GaGeTe2 (R3m) was studied in HSE, where its theoretical least direct gap equals 0.74 eV.

Within HSE, Ta2Pd2GaAl (P-4m2) is found to have a theoretical least direct gap of 0.67 eV, a density of 10.40 g/cm³ and an energy above competing phases of 313 meV/atom.